WGeSi (space group C2/m) | PET-OMAD-S (machine-learned potential) (remark: without LO-TO splitting) | top zone-centre optical mode: 403 cm-1
SrPbHf2S6 (strontium lead hafnium sulfide) (space group Amm2) | r²SCAN | me*: 0.43 m_0
Fe3SSe2 (space group P-6m2) | GGA-PBE | ΔHf: -0.11 eV atom⁻¹
calcite-type MgCO3, biaxial ε∥ = +2%, (0001) plane | HSE06@PBE | computed Eg: 7.12 eV
Ru-Pt-Ni compound RuPt2Ni (space group P4/mmm), [110] axis strained uniaxially by -3.6% | GGA-PBE | volume per atom: 13.8 Å^3/atom
ordered Na0.5Li0.5S (space group P3m1), +1.5% (0001) biaxial strain, out-of-plane dimension fixed | TASK | me*: 0.71 m_0
InCrO3 (indium chromium oxide) (space group R3c), +2% (11-20) biaxial strain, out-of-plane dimension fixed | GGA-PBE | average distance from each atom to its closest neighbor: 2.045 Å | smallest first-neighbour distance of chromium: 2.010 Å | longest Cr bond length in the first coordination shell: 2.105 Å
Sc2In3AlN6 (scandium indium aluminum nitride) (space group Pm), [100] axis strained uniaxially by -1% | SevenNet-l3i5 (machine-learned potential) | volume per atom: 11.8 Å^3/atom